Calculated properties

| Formula | Space group | Case | Functional | Result | lab value |
|---|---|---|---|---|---|
| Hg3Zn2SeTe4 | R3m | - | HISS+SOC | calculated direct band gap 0.242 eV | - |
| NaAgF$_{6}$ | R$\bar{3}$ | -1% uniaxial strain along [1-100] | evGW@r2SCAN | calculated direct band gap 6.780 eV | - |
| zinc-blende magnesium selenide | - | - | WC | calculated direct band gap 2.502 eV | band gap = 4.05 eV (zinc blende, 300 K) |
| BaSe$_{2}$S | P$\bar{4}$2$_{1}$m | -1% uniaxial strain along [100] | HISS | calculated direct band gap 2.416 eV | - |
| MgSnPSb | I2$_{1}$2$_{1}$2$_{1}$ | on the lattice of MgSnPAs | OFR2 | calculated direct band gap 0.745 eV | - |
| InGa$_{2}$Te$_{2}$Se | Cm | -1.5% biaxial strain in the (001) plane | HSE06+D3(BJ) | calculated direct band gap 1.854 eV | - |
| beta-gallium(II) sulfide | - | +1.2% shear strain between [1-100] and [0001] | DSH | calculated direct band gap 3.309 eV | unstrained GaS (hexagonal, P63/mmc): smallest direct gap = 3.05 eV |
| Sr2Li2HfSe5 | C2/m | -1.5% biaxial strain in the (001) plane | HSE06 hybrid DFT | calculated direct band gap 1.798 eV; ΔE vs. the undeformed cell 3.351 meV/atom; mean in-plane stress σ$_{∥}$ (positive = tensile) -1.488 GPa | - |
| Ba$_{2}$Sr$_{2}$P$_{2}$O | I4/mmm | +2% biaxial strain in the (001) plane | evGW0@r2SCAN | calculated direct band gap 1.513 eV | - |
| InGa$_{2}$P$_{2}$As | I$\bar{4}$m2 | +3.6% biaxial strain in the (001) plane | SCAN0 | calculated direct band gap 1.794 eV | - |
| ZnTiN2 | I-42d | - | GLLB-SC | calculated direct band gap 3.992 eV | - |
| Pb4Zn2S3Se3 | C2/m | on the lattice of Pb4Sn2S3Se3 | HSE06 hybrid DFT | calculated direct band gap 1.330 eV | - |